compound, system, theory, angle between the new bond and the bond to the leaving group [degrees]
"first intermediate in the aqueous cleavage of the Sn-O bond of Sn(OH)3-OZn(OH)(H2O)2 (a cluster model of an oxide of In, Ga, Zn or Sn, such as IGZO or ITO) by HF with H3O⁺", "3 further explicit waters, etchant at 1 mol/L, its parts already together, a path on which the metal first binds the new group; at this point: with the bond whole and a new group other than water on the metal", B3LYP-D4/C-PCM, 89
first intermediate in the aqueous cleavage of the Ge-O bond of Ge(OH)3-OH by HF, "3 further explicit waters, etchant at 1 mol/L, associative path; at this point: adduct", B3LYP-D4/C-PCM, 177